β-Si$_3$N$_4$ (10-10) surface without adsorbates, surface Si atom (bonded to 3 N, and to Cl of the adsorbate; 0.4 Å above the adsorbate-free surface's top heavy atom) beside reacted SiH2Cl2 (split into ClH2Si (on N) and Cl (on Si)), coverage 0.76 per nm² | HSE06 ΔSCF on r²SCAN+rVV10 geometries (remark: its lab check passed, but had no case like this; other products may be lower) | Si 2p3/2 BE (vs. E$_{vac}$ of the adsorbate-free surface, one-point calibration to experiment): 108.18 eV | Si 2p3/2 binding energy shift relative to the substrate peak: 0.74 eV
β-Ga$_2$O$_3$ (010) surface without adsorbates, Si atom (in Cl2Si; bonded to 2 Cl, and to 2 O of the surface) of reacted SiCl4 (split into Cl2Si (on O) and 2 × Cl (on Ga)), coverage 0.73 per nm² | PBEsol ΔSCF on r²SCAN+rVV10 geometries (remark: its lab check passed, but had no case like this; the surface is metastable, as it has a lower form; other products may be lower) | Si 2p3/2 BE (vs. E$_{vac}$ of the adsorbate-free surface, one-point calibration to experiment): 108.48 eV
α-quartz SiO2(0001) with 9.7 geminal silanols per nm², Si atom (in Cl5Si2; bonded to 3 Cl and Si) of the adsorbed product of the step O-H* + Si2Cl6 → O-Si(SiCl3)Cl2* + HCl (SiCl3 = trichlorosilyl), coverage 0.70 per nm² | HSE06 ΔSCF on r²SCAN+rVV10 geometries (remark: its lab check passed, but had no case like this; the product may have lower forms) | Si 2p3/2 BE (vs. E$_{vac}$ of the adsorbate-free surface, one-point calibration to experiment): 108.75 eV | Si 2p3/2 binding energy shift relative to the substrate peak: 0.01 eV
clean Ir(111), Si atom (bonded to 3 H, and to Ir of the surface) of intact adsorbed SiH3, coverage 0.98 per nm² | RPBE ΔSCF on r²SCAN+rVV10 geometries (remark: its lab check passed, but had no case like this; at best metastable, as a reacted form is lower) | BE(Si 2p3/2) relative to the Fermi edge with single-line experimental calibration: 98.90 eV
bare Si0.5Ge0.5(100), with buckled dimers (p(2×2)), surface Si atom (bonded to 2 Si and Ge, and to F of the adsorbate; 0.5 Å below the adsorbate-free surface's top heavy atom) beside reacted SF6 (split into F3S (on Ge), F (on Ge) and 2 × F (on Si)), coverage 0.82 per nm² | PBEsol ΔSCF on r²SCAN+rVV10 geometries (remark: its lab check passed, but had no case like this; one random arrangement of the alloy; other products may be lower) | Si 2p3/2 BE (vs. E$_{vac}$ of the adsorbate-free surface, one-point calibration to experiment): 105.23 eV | Si 2p3/2 binding energy shift relative to the substrate peak: 0.94 eV
Si(100)-(2×1), with one OH and one H on each dimer, and every OH on the same side of the row, Si atom (in Cl2Si; bonded to 2 Cl, and to O and Si of the surface) of reacted SiCl2 (turned into Cl2HOSi (with OH from the slab, on Si)), coverage 0.85 per nm² | PBEsol ΔSCF on r²SCAN+rVV10 geometries (remark: its lab check passed, but had no case like this; the surface is metastable, as it has a lower form; other products may be lower) | Si 2p3/2 BE (vs. E$_{vac}$ of the adsorbate-free surface, one-point calibration to experiment): 106.36 eV | Si 2p3/2 binding energy shift relative to the substrate peak: 2.65 eV
amorphous HfO$_2$ with a surface OH density of 6.7 nm⁻², Si atom (in I3Si; bonded to 3 I, and to O of the surface) of reacted SiI4 (split into I3Si (on O) and I (on Hf)), coverage 0.84 per nm² | r²SCAN ΔSCF on r²SCAN+rVV10 geometries (remark: its lab check passed, but had no case like this; one small patch, and a learned potential made the glass; other products may be lower) | Si 2p3/2 BE (vs. E$_{vac}$ of the adsorbate-free surface, one-point calibration to experiment): 106.87 eV
pristine NiSi(010) in the Pnma setting with b as the smallest lattice parameter, surface Si atom (bonded to 4 Ni and Si, and to N of the adsorbate; 0.2 Å above the adsorbate-free surface's top heavy atom; one of 2 alike) beside intact adsorbed Zr(NEtMe)4, coverage 0.44 per nm² | r²SCAN ΔSCF on r²SCAN+rVV10 geometries (remark: its lab check passed, but had no case like this; the thin slab distorts; the surface is metastable, as it has a lower form; partly dissociated, with a bond stretched by over 18%) | BE(Si 2p3/2) relative to the Fermi edge with single-line experimental calibration: 99.69 eV | Si 2p3/2 binding energy shift relative to the substrate peak: 0.13 eV | initial-state Si 2p3/2 chemical shift referenced to the substrate signal: 0.04 eV | final-state (screening) contribution to the Si 2p3/2 binding energy shift from the substrate line: 0.09 eV
hydroxylated monoclinic ZrO2(-111), with 4.5 bridging OH per nm², Si atom (bonded to O and 3 C) of intact adsorbed SiMe3(OEt), coverage 0.75 per nm² | HSE06 ΔSCF on r²SCAN+rVV10 geometries (remark: its lab check passed, but had no case like this; a bond of the surface opens) | Si 2p3/2 BE (vs. E$_{vac}$ of the adsorbate-free surface, one-point calibration to experiment): 106.51 eV
(111) surface of TiN with a full NH overlayer where the next nitrogen layer would lie, Si atom (in Cl3Si; bonded to 3 Cl, and to N of the surface) of the adsorbed product of the step N-H* + SiCl4 → N-SiCl3* + HCl, coverage 1.08 per nm² | RPBE ΔSCF on r²SCAN+rVV10 geometries (remark: its lab check passed, but had no case like this; an idealized termination; the product may have lower forms) | BE(Si 2p3/2) relative to the Fermi edge with single-line experimental calibration: 102.67 eV
bare Pd(111), Si atom (bonded to N and 3 C) of intact adsorbed SiMe3(NMe2), coverage 0.95 per nm² | r²SCAN ΔSCF on r²SCAN+rVV10 geometries (remark: its lab check passed, but had no case like this) | BE(Si 2p3/2) relative to the Fermi edge with single-line experimental calibration: 100.67 eV
clean CoSi$_2$(111) with the surface stacking sequence Si/Co/Si, surface Si atom (bonded to 3 Co and 3 Si, and to Cl of the adsorbate; 0.1 Å below the adsorbate-free surface's top heavy atom) beside reacted GaCl3 (split into Cl2Ga (on Co and Si) and Cl (on Co and Si)), coverage 0.91 per nm² | r²SCAN ΔSCF on r²SCAN+rVV10 geometries (remark: its lab check passed, but had no case like this; other products may be lower) | BE(Si 2p3/2) relative to the Fermi edge with single-line experimental calibration: 99.48 eV | Si 2p3/2 binding energy shift relative to the substrate peak: 0.10 eV | initial-state Si 2p3/2 chemical shift referenced to the substrate signal: 0.19 eV | final-state (screening) contribution to the Si 2p3/2 binding energy shift from the substrate line: -0.09 eV